Computed values

single ruthenium adatom on platinum (111) subjected to 1.5% in-plane biaxial compression / r2SCAN+rVV10 / distance to the nearest Pt atom (at its lowest site) 2.48 Å / height above the clean surface's outermost atom (at its lowest site) 1.87 Å / Bader charge (at its lowest site) 0.55 e / magnitude of its Hirshfeld spin moment (at its lowest site) 2.83 μB / energy in the hcp hollow less that in the fcc hollow 0.077 eV
isolated Co adatom on a pseudomorphic Pt monolayer on Ir(111) / r2SCAN+rVV10 (remark: the added element's arrangement is assumed) / distance to the nearest Pt atom (at its lowest site) 2.48 Å / height above the clean surface's outermost atom (at its lowest site) 1.92 Å / Bader charge (at its lowest site) 0.56 e / magnitude of its Hirshfeld spin moment (at its lowest site) 2.29 μB / energy in the hcp hollow less that in the fcc hollow 0.036 eV